Computed values

Task: estimate the rev-vdW-DF2 on r²SCAN+rVV10 geometries result for one Rh atom on unsupported monolayer 1H-MoS2 with a 21.8° tilt boundary of pentagon-heptagon pairs, S-S bonded (remark: not checked against measurements; a trap on the path costs more to leave; assumes that the spin changes freely; leaving the opening costs more).
Answer: through-sheet diffusion barrier from where the atom lands 0.64 eV